## amorphous InGaZnO4 (cooled at 3 K/ps), O atom (bonded to 3 In and 1 Ga; 3.86 Å from the defect) at an O vacancy (charge 0; the missing O was bonded to 2 In, 1 Ga and 1 Zn; nearest metals Zn at 1.5 Å, In at 1.9 Å, Ga at 2.1 Å, In at 3.0 Å and Ga at 3.6 Å)
DFT-r2SCAN results
remark: such values missed their lab check; a learned potential made the glass; includes a lasting rearrangement of the glass
C_Q(¹⁷O): -2.43 MHz
quadrupolar asymmetry: 0.89